First-principles data

Compound & Space group & Case & Method & Remark & top zone-centre optical mode [cm-1] \\
\hline
Li2Ta2SeTe3 & P3m1 & - & DFT-PBEsol & without LO-TO splitting & 361 \\
RuCo2Pt4Ni & P2/m & - & PET-OMat-S (machine-learned potential) & without LO-TO splitting & 233 \\
cesium uranyl bromide (Cs2UO2Br4) & C2/m & - & BEEF-vdW & without LO-TO splitting & 900 \\
Li3CdSc8Ni4 & I4/mmm & - & PET-OMat-S (machine-learned potential) & without LO-TO splitting & 336 \\
CdPt4Zn3 & I4/mmm & - & MACE-MPA-0 (machine-learned potential) & without LO-TO splitting & 187 \\
Y8Ni & P-62m & - & SevenNet-l3i5 (machine-learned potential) & without LO-TO splitting & 136 \\
GaB3N2As2 & Pmm2 & - & PET-MAD-S 1.6+D3(BJ) (machine-learned potential) & without LO-TO splitting & 1131 \\
Hf3C2N & P-3m1 & - & PET-OMat-S (machine-learned potential) & without LO-TO splitting & 634 \\
AlPSnS & P3m1 & - & PET-OMAD-S+D3(BJ) (machine-learned potential) & without LO-TO splitting & 406 \\
InPS & C2/m & - & rev-vdW-DF2 & without LO-TO splitting & 409 \\
C8H7BrO2Ru & P-1 & - & r2SCAN+D3(BJ) & without LO-TO splitting & 3266 \\
Pd4NiCuSn2 & Pmmm & +3% shear strain between [010] and [001] & MACE-MPA-0 (machine-learned potential) & without LO-TO splitting & 195 \\
MoRh2 & I4/mmm & - & MACE-MPA-0 (machine-learned potential) & without LO-TO splitting & 224 \\
Cu4Si2TeSe5 & Cm & - & DFT-PBEsol & without LO-TO splitting & 418 \\
Hf4WMn5 & P4/mmm & - & PET-OMat-S (machine-learned potential) & without LO-TO splitting & 274 \\
Nb3Cr5 & Cmmm & - & PET-OMat-S (machine-learned potential) & without LO-TO splitting & 293 \\